Task: estimate the DFT-PBEsol result for Sn substituting for Sb (6-fold site) in CaV3Sb4 (space group Fmmm) (1 in 16).
Answer: substitution energy E_sub -0.15 eV

Task: estimate the DFT-r2SCAN result for orthorhombic Ag4AlGa (space group No. 26).
Answer: formation energy per atom -0.01 eV per atom